| formula | symmetry | method | result | measured |
|---|---|---|---|---|
| NbO₆Sr₂Ti | I4/m, tetragonal | PBEsol, Reuss's bound at 300 K | Reuss bulk modulus at 300 K by PBEsol 169 GPa | - |
| GeIr₄Zn₃ | Im3̄m, cubic | r²SCAN | net moment 0.00 μB per atom | - |
| zinc-blende BeO | - | HSE | calculated band gap 8.68 eV | BeO (wurtzite, P63mc): band gap = 10.59 eV |
| K2AgNbO4 | Amm2 | DD-r²SCANH with spin-orbit coupling | calculated band gap 4.09 eV | - |
| PI3 | P63 | r²SCAN+rVV10 | depth of the polar well 152.4 meV per atom; barrier to reversing the polarisation 152.4 meV per atom | - |
| CaZn | Pm3̄m, cubic | r²SCAN | energy of formation -0.23 eV per atom | - |
| Sr2ZnO2I2 | C2/m | r²SCAN+rVV10 | density 5.14 g/cm³; energy above competing phases -6 meV/atom; cohesive energy 4.24 eV/atom | - |
| B₂Co₃Lu | P6/mmm, hexagonal | r²SCAN+rVV10 | highest plasma frequency 4.76 eV; ratio of the highest to the middle plasma frequency 1.8 | - |